DFT results

- (010) Ni1 Pt1 Si2 surface (space group Pmn2₁, #31), film thickness 16.2 Å: PW91 (remark: doubtful: it includes the strain energy of another functional's geometry) surface energy per unit area 1.71 J/m2
- ScAl2InN4 (space group Pmmm): r2SCAN (remark: doubtful: the cell and its end members may not have kept one structure) mixing energy relative to Sc₃InN₄ and Al₃InN₄ in the Pmmm structure 130.5 meV atom⁻¹
- SnS2 (space group I-42d), (110) surface, 12.2 Å film: HSE06@PBE ionization energy 7.24 eV; vs observed: SnS2 (P-3m1): ionisation energy = 6.44 eV (single crystal, 300 K, slight surface contamination, possible band bending, XPS)
- C54 TiSi₂ (space group Fddd, #70): optB88-vdW density of states N(E) averaged over approximately EF ± 0.4 eV 0.364 states/eV per atom
- hcp Ag (space group P6₃/mmc, #194), neutral silver self-interstitial, 36-site supercell: PBE (remark: doubtful) density of states N(E) averaged over approximately EF ± 0.4 eV 0.248 states/eV per atom
- Ge1 Hf1 O8 Si1 Sn1 (space group Imm2, #44): r²SCAN+D3(BJ)-ATM bulk modulus B0 233 GPa
- Hf2 O9 Pb3 Ti1 (space group Cm, #8): WC theoretical E_gap 2.78 eV
- S1 Sb2 Se1 Te1 (space group Pm, #6): PBE+D3(BJ) ρ 5.946 g/cm³, mean nearest-neighbor separation 2.839 Å, unit-cell edge length a 7.015 Å, unit cell dimension b 4.056 Å, unit cell dimension c 9.736 Å, interaxial angle β in the conventional cell 103.6 °
- (100) Pb2 S1 Se1 surface (space group Pmmn, #59), film thickness 4.3 Å: PBE mean nearest-neighbor separation 2.750 Å, film thickness (nucleus to nucleus) 1.980 Å, min. internuclear distance 2.712 Å
- (112̄0) C1 Ta1 surface (space group P6₃/mmc, #194), film thickness 7.4 Å: PBE E_vac − EF 4.15 eV; vs observed: C1 Ta1 (Fm-3m): work function = 3.7 eV (vacuum work function)
- B2 CoFe: PBEsol (remark: doubtful) density of states N(E) averaged over approximately EF ± 0.2 eV 0.677 states/eV per atom
- Al3 Cu1 Pt1 (space group P3̄m1, #164), aluminum-site cobalt (next to 6 Al, 1 Cu and 4 Pt), substitution level 1/18: optB86b-vdW (remark: doubtful: it includes the strain energy of another functional's geometry) energy of substitution 1.44 eV
- Mo1 Si2 W1 (space group P3̄m1, #164): PET-OMAD-S (machine-learned potential) average volume per atom 14.6 Å³ per atom
- (100) Na1 Pd3 surface (space group I4/mmm, #139), film thickness 7.9 Å: PBE E_vac − EF 3.98 eV
- Al1 As1 In3 P2 Sb1 (space group Pm, #6): r2SCAN ΔHf -0.34 eV atom⁻¹
- ZnRh2O4 (space group Fd-3m), neutral Rh-on-Zn antisite, 56-atom cell: RPBE total spin moment ms of the cell 3.001 μB, largest atomic spin magnetic moment 1.770 μB